LDA predicts that a (110)-oriented Hf2 In1 Zn1 surface (space group P4/mmm, tetragonal) (4.3 Å slab) has a density of states N(E) averaged over approximately EF ± 0.2 eV of 1.674 states/eV per atom. HSEsol predicts that P_Te in Te2 V3 (space group I4/mmm, tetragonal) (site fraction 1/10) has a density of states N(E) averaged over approximately EF ± 0.4 eV of 0.552 states/eV per atom. r²SCAN gives C1 N2 Ti2 V1 (space group I4/mmm, tetragonal) a lattice parameter a of 2.961 Å and a c of 12.77 Å. optB88-vdW predicts that a (110)-oriented Al1 Cu2 Ta1 surface (space group P4/mmm, tetragonal) (10.1 Å slab) has a theoretical VBM–CBM gap of 0.00 eV. optPBE-vdW gives Co1 Ni2 Zn1 (space group P4/mmm, tetragonal) a magnetization M of 0.60 Bohr magnetons per atom. PBEsol+SOC gives Al3 Hf2 Pt3 Zr1 (space group Amm2, orthorhombic) an E_form of -1.04 eV per atom. r²SCAN predicts that a neutral Mo vacancy in Ta3W2Mo (space group Pm) (36-atom cell) has a mean outward displacement of first-shell atoms from the defect site of -0.045 Å and a largest displacement of a host atom of 0.147 Å. r²SCAN gives ordered Hf0.25Ti0.75TaSi (space group Amm2, orthorhombic) a calculated density of 9.992 g cm⁻³, an average nearest-neighbor distance of 2.600 Å, a lattice parameter a of 5.042 Å, a unit-cell edge length b of 8.757 Å, a c of 8.720 Å and a mean Ti–neighbor distance (15 nearest neighbors) of 3.014 Å. r2SCAN+D3(BJ) gives neutral V_Zr (next to 6 Se) in Se2 Te4 Zr3 (space group P-3m1, trigonal) (36-atom host supercell, chemical potentials taken from the elemental phases) a formation energy of 7.70 eV. PBEsol predicts that S_N in Al2 C1 N1 Ta4 (space group P-3m1, trigonal) (site fraction 1/4) has a density of states N(E) averaged over approximately EF ± 0.4 eV of 0.365 states/eV per atom. BEEF-vdW gives Co2 Li1 O4 (space group Fd-3m, cubic) a density of states N(E) averaged over approximately EF ± 0.4 eV of 0.764 states/eV per atom, a spin polarization near the Fermi level of -57.38 % and a largest local spin magnetic moment μ_spin of 0.406 μB. vdW-DF2 predicts that ordered CaRhSn0.25Si0.5Ge0.25N (space group Pm, monoclinic) (remark: doubtful: it includes the strain energy of another functional's geometry) has an alloy formation enthalpy from the P21/m parent compounds Ca2Rh2SiGeN2 and Ca2Rh2SnSiN2 of 8.381 meV per atom. HSE06 gives Au_Si in 1T-silicon ditelluride (x_Au = 11.1%) a density of states N(E) averaged over approximately EF ± 0.4 eV of 0.301 states/eV per atom. HSE06 predicts that a (010)-oriented Cd2 Pb2 Se5 Sn1 surface (space group R-3m, rhombohedral) (8.4 Å slab) has an electron affinity of 3.47 eV. r2SCAN+SOC gives neutral Ag_i in Ag1 Al3 Ni1 Pt1 (space group P3m1, trigonal) (24-atom supercell) (remark: doubtful: a label or description may not fit the structure that was computed) a density of states N(E) averaged over approximately EF ± 0.4 eV of 0.337 states/eV per atom. PBEsol predicts that Br1 Ge1 N3 (space group P21/m, monoclinic) has a calculated density of 3.629 g cm⁻³, an average nearest-neighbor distance of 1.663 Å, a lattice parameter a of 6.233 Å, a unit-cell edge length b of 3.682 Å, a c of 7.768 Å and a β angle of the conventional unit cell of 92.66 °. r²SCAN predicts that fcc metallic rhodium has a density of states N(E) averaged over approximately EF ± 0.4 eV of 1.371 states/eV per atom. PET-MAD-S 1.6 (machine-learned potential) gives Sc_Zr in Ca1 P2 Zr1 (space group R-3m, rhombohedral) (site fraction 1/7) a ΔE_sub of 0.08 eV. HSE12s predicts that neutral V_Se (site 1 of 2) in Bi1 Cr4 Se8 (space group R-3m, rhombohedral) (26-atom supercell) has a total spin moment per cell of 24.02 μB and a largest local spin magnetic moment μ_spin of 3.312 μB. PBEsol predicts that Al2 As3 In4 P3 (space group R3, rhombohedral) has a theoretical largest gap near EF of 0.587 eV and a theoretical HOMO-LUMO gap of 0.587 eV. PET-OMAD-S (machine-learned potential) predicts that As1 La2 Se1 (space group I41/amd, tetragonal) has a shear modulus (VRH average) of 19.40 GPa, a Young's modulus E in the Hill approximation of 53.61 GPa, a single-crystal elastic constant C11 of 164.2 GPa, a single-crystal elastic constant C12 of 29.81 GPa, a single-crystal elastic constant C13 of 31.48 GPa and a single-crystal elastic constant C33 of 165.7 GPa. r2SCAN0 gives Ca1 Ga4 O7 (space group C2/c, monoclinic) a theoretical largest gap near EF of 5.691 eV and a theoretical HOMO-LUMO gap of 5.691 eV. PET-OMat-S (machine-learned potential) gives Bi_Sn in Ba1 O4 Sn3 (space group P-62c, hexagonal) (site fraction 1/12) a ΔE_sub of 1.29 eV. r²SCAN gives a (100)-oriented Ga1 In2 Te3 surface (space group C2/m, monoclinic) (19.2 Å slab) an average nearest-neighbor distance of 2.950 Å, a slab thickness between the outermost nuclei of 18.07 Å and a minimum interatomic distance of 2.666 Å. HSE06 predicts that Co_Ru in Ag1 O4 Ru1 (space group C2/c, monoclinic) (site fraction 1/4) has a ΔE_sub of 3.06 eV. r²SCAN gives Ti_Rh in B2 rhodium aluminide (site fraction 1/16) a density of states N(E) averaged over approximately EF ± 0.4 eV of 0.308 states/eV per atom, a spin polarization near the Fermi level of 24.40 %, a total spin moment per cell of 2.663 μB and a largest local spin magnetic moment μ_spin of 1.399 μB. r2SCAN+D3(BJ) gives neutral Se_i in ordered HfS0.6SeTe0.4 (space group P3m1, trigonal) (45-atom host supercell, chemical potentials taken from the elemental phases) a formation energy of 1.72 eV. HSE06 gives In6 Pt1 Sr2 (space group P-3m1, trigonal) a theoretical VBM–CBM gap of 0.00 eV. PBEsol predicts that Zn_Mn in Ca2 Mn1 O6 Sb1 (space group P21/m, monoclinic) (site fraction 1/4) (remark: not the ground state) has a ΔE_sub of 0.57 eV. r2SCAN+SOC gives neutral V_Sr in Ga2 Rh2 Sr1 (space group I4/mmm, tetragonal) (25-atom host supercell, chemical potentials taken from the elemental phases) (remark: doubtful: it includes the strain energy of another functional's geometry) a formation energy of 3.79 eV. r2SCAN+D3(BJ) gives a nanosheet of diarsenic trioxide (As2O3) (space group C2, monoclinic) (1L nanosheet) a cleaving energy of 0.22 J m-2. AM05 gives BaSrPtZn (space group R3m) a density of states N(E) averaged over approximately EF ± 0.4 eV of 0.592 states/eV per atom.